Calculated properties

At the r2SCAN+rVV10//rev-vdW-DF2 level, the reaction RuCp2* + O* → Ru(cyclo[CCHCHCHCH])(Cp)* + OH* on Ru(0001) precovered with 5.0 O per nm² (1.59 nm² cell) (remark: the same calculation in rev-vdW-DF2 missed its lab check on clean surfaces' barriers; the clean surface was searched harder than the layer; only an estimate, as no saddle converged; the clean surface's cell may differ in width) shows a change in apparent activation energy relative to the clean surface, both measured from the gas phase of 0.70 eV. According to rev-vdW-DF2, H2(ads) → 2 H(ads) on Mo(110) covered with 1.1 C6H6 nm⁻² (supercell area of 1.75 nm²) (remark: this method missed its lab check on clean surfaces' barriers; the clean surface's cell may differ in width) has a change in apparent activation energy relative to the clean surface, both measured from the gas phase of 0.02 eV.